DFT results

crystal, symmetry, system, functional, remark, result
Sr2PbO4-type Cd2SnO4, -, "vanadium substitutional on tin, 1 in 4", r2SCAN, -, net spin magnetic moment per cell 1 μ_B; largest local spin magnetic moment μ_spin 0.863 μ_B
monoclinic CaSb2O4, No. 12, "neutral point defect H_i, 28-atom cell", PBEsol+D3(BJ), doubtful, net spin magnetic moment per cell 0.000 μ_B; largest local spin magnetic moment μ_spin 0.000 μ_B
RbNaMg2P2, P4mm, "Sr substituting for Rb, 1 in 8", r2SCAN, doubtful, net spin magnetic moment per cell 0.500 μ_B; largest local spin magnetic moment μ_spin 0.027 μ_B
monoclinic Bi3SbS3Te3, No. 8, "neutral point defect Cu_i, 30-atom cell", r2SCAN+D3(BJ), doubtful, net spin magnetic moment per cell 0.333 μ_B; largest local spin magnetic moment μ_spin 0.048 μ_B
orthorhombic Fr2MgS2, No. 72, "neutral point defect Vac_Fr, 30-atom cell", r2SCAN+D3(BJ), -, net spin magnetic moment per cell 0.952 μ_B; largest local spin magnetic moment μ_spin 0.111 μ_B
trigonal MgCd5Se4Te2, No. 156, "point defect Bi_Se (site 3 of 4), 1 in 12", OFR2, "doubtful: the moment doesn't fit the electron count, so bands are partly filled on this k-mesh", net spin magnetic moment per cell 0.531 μ_B; largest local spin magnetic moment μ_spin 0.126 μ_B
tetragonal Ga3NP2, No. 119, "neutral point defect Ga_i, 30-atom cell", r2SCAN, doubtful: two programs disagree under PBEsol, net spin magnetic moment per cell 1 μ_B
orthorhombic K3HWOS4, No. 31, "point defect I_S (site 2 of 3), 1 in 16", r2SCAN, -, net spin magnetic moment per cell 1 μ_B
rhombohedral LaGaO3, No. 167, "point defect Ta_La, 1 in 8", TASK, -, net spin magnetic moment per cell 1.998 μ_B; largest local spin magnetic moment μ_spin 1.446 μ_B
triclinic ScAu3O6, No. 2, "point defect P_O (site 2 of 3), 5.56% P", PBEsol, -, net spin magnetic moment per cell 1 μ_B; largest local spin magnetic moment μ_spin 0.302 μ_B
rock-salt YN, No. 225, "point defect Ag_Y, 1 in 16", r2SCAN, doubtful, net spin magnetic moment per cell 0.074 μ_B; largest local spin magnetic moment μ_spin 0.012 μ_B
orthorhombic CsClF2, No. 58, "neutral point defect Vac_F, 32-atom cell", SOGGA, -, net spin magnetic moment per cell 0.999 μ_B; largest local spin magnetic moment μ_spin 0.432 μ_B
tetragonal Na5LaW4O16, No. 88, "point defect Hg_Na (6-fold site), 1 in 10", PBEsol, -, net spin magnetic moment per cell 1 μ_B; largest local spin magnetic moment μ_spin 0.266 μ_B
2H-GaAs, -, "point defect Pt_Ga, 2.78% Pt", r2SCAN, doubtful, net spin magnetic moment per cell 0.500 μ_B; largest local spin magnetic moment μ_spin 0.103 μ_B
trigonal GeBi4Te7, No. 164, "point defect Er_Bi (site 2 of 2), 1 in 12", mBEEF, doubtful, net spin magnetic moment per cell 2.856 μ_B; largest local spin magnetic moment μ_spin 2.611 μ_B
orthorhombic Pb4F7I, No. 63, "neutral point defect Vac_Pb (4-fold site), 24-atom cell", SCAN+rVV10, "doubtful: the moment doesn't fit the electron count, so bands are partly filled on this k-mesh", net spin magnetic moment per cell 1.212 μ_B; largest local spin magnetic moment μ_spin 0.362 μ_B